DFT results

Hf2ZrB6 [P6/mmm] by DFT (r2SCAN) → density 9.45 g/cm³, energy above competing phases -1 meV/atom, cohesive energy 7.24 eV/atom, states at Fermi level 0.09 per eV per atom
AgSbS [Pnma] by r2SCAN+rVV10 (remark: the crystal is unstable) → energy given off on taking up O2 5.74 eV per molecule
CdAlSbTe [R3m], (01-18) surface plane by r2SCAN+rVV10 → surface energy 0.55 J/m2
CuMg2IrO6 [P21/c] by r2SCAN+U → largest atomic moment 1.03 μB, magnetisation 0.00 T
magnesiochromite (MgCr2O4), (100) surface plane by DFT (r2SCAN) (remark: may be polar) → surface energy 2.02 J/m2
pyroxmangite (MnSiO3) [P-1] by r2SCAN+U → shear modulus 47 GPa, Young's modulus 122 GPa
MoZn3 [Pm-3m] by DFT (r2SCAN) → energy of formation -0.08 eV/atom
TiPt8 [I4/mmm] by the RPA on formation and cohesion (on r2SCAN's orbitals) (remark: from hcp Ti) → formation energy by the RPA -0.476 eV per atom
CuRuO4 [Pnc2], (112) surface plane by DFT (r2SCAN) → surface energy 0.87 J/m2
SnS2 [Fd-3m], (210) surface plane by DFT (r2SCAN) → ionization energy 6.03 eV; vs measured: SnS2 (P-3m1): ionisation energy 6.44 eV (single crystal, 300 K, slight surface contamination, possible band bending, XPS)
TiAuAl [P63/mmc] by DFT (r2SCAN) → bulk modulus 137 GPa
TiSnO4 [Cmmm] by DFT (r2SCAN) → volume 11.2 Å³/atom
Sc6Ni2Rh [Immm], (110) surface plane, spin polarisation off by DFT (r2SCAN) → surface energy 1.51 J/m2
YTi2O5 [Pmn21] by r2SCAN+U → net moment 0.00 μB/atom
HfZrN [P3m1] by DFT (r2SCAN) → density 9.85 g/cm³, energy above competing phases 20 meV/atom, cohesive energy 6.96 eV/atom, states at Fermi level 0.82 per eV per atom
LuNiC2 [Cm], double counting: fixed, bands: r2scan, kelvin: 600 by r2SCAN+DMFT at 600 K with a fixed double counting, paramagnetic → paramagnet's gap by DMFT 0.0 eV, mass enhancement by DMFT 1.08
SrY2Si3O10 [P-1] by DFT (r2SCAN) → energy of formation -3.44 eV/atom
GaCr5Se8 [F-43m] by DFT (r2SCAN) → calculated band gap 0.00 eV
Ge2TeSe [R-3m] by DFT (r2SCAN) → volume 24.4 Å³/atom
Ca3N2 [C2/m] by the RPA on formation and cohesion (on r2SCAN's orbitals) → cohesive energy by the RPA 3.63 eV per atom, formation energy by the RPA -0.79 eV per atom; vs measured: Ca3N2 (Ia-3): formation enthalpy -439.3 kJ/mol (single crystal, 298 K)
Li9Mn10O20 [P1] by r2SCAN+U → largest atomic moment 3.36 μB, magnetisation 0.00 T, lead of parallel spins over the best other order -32 meV per magnetic atom
shandite-type Ni3In2Se2 by DFT (r2SCAN) (remark: the magnetic order is undecided) → net moment 0.04 μB/atom
Cs2V5O13 [I4mm] by DFT (r2SCAN) → energy of formation -2.57 eV/atom
LiBaP [P63/mmc] by DFT (r2SCAN) → net moment 0.00 μB/atom